First-principles data

Formula, Symmetry, Functional, Remark, Result
magnesium tantalate, C2/m, vdW-DF2, -, mean electron mass 1.65 m_e
Fe5Ni, P4/mmm, LDA, not the ground state, density of states within about 0.2 eV of the Fermi level 1.060 states/eV per atom; spin polarisation near the Fermi level 5.80 %; largest spin moment on one atom 2.365 μB